First-principles data

Q: What does r2SCAN meta-GGA give for a Ni3Ir2(01-12) slab (space group R-3m, rhombohedral)?
A: The vacuum work function is 5.0 eV.

Task: estimate the r²SCAN+rVV10 result for KAg2Te2 (space group I4/mmm, tetragonal).
Answer: net magnetic moment μ 0.0 μB/atom

Q: What does r2SCAN meta-GGA give for NiCrTiS4 (space group Imma, orthorhombic)?
A: The mean Li half-cell voltage on discharge to 0.05 V is 1.39 V, the gravimetric Li capacity (0.05 V lower cut-off) is 748 mAh/g and the volume expansion on discharge to 0.05 V vs. Li metal is 87 %.

Q: What does r²SCAN+DMFT at 600 K, paramagnetic give for NiSc3AlS7 (space group P6_3, hexagonal)?
A: The maximum DMFT instantaneous local moment √⟨m_z²⟩ is 1.79 Bohr magnetons, the maximum single-axis long-lived local moment of the paramagnetic phase from DMFT is 1.70 Bohr magnetons and the paramagnetic DFT+DMFT gap is 1.87 eV.

Q: What does HSE06 hybrid DFT give for HfP2S6 (space group Fdd2)?
A: The calculated E_g^dir is 3.38 eV and the calculated electronic band gap E_g with SOC included is 3.30 eV.

Q: What does HSE06 hybrid DFT give for AlSiCN (space group Pmm2)?
A: The calculated E_g^dir is 1.99 eV.

Task: estimate the AFQMC on cohesion (against r²SCAN) result for BaSr2O3 (space group P-3m1, trigonal).
Answer: AFQMC correction to the cohesive energy -0.10 eV per atom

Q: What does derived from the RPA on the spins' coupling (on r²SCAN+U's orbitals) give for Ba2CuMn2F14 (space group C2/c, monoclinic) (remark: too small to rank the orders)?
A: The magnitude of the RPA energy difference between FM and the most stable non-FM spin configuration is 2.9 meV per magnetic atom.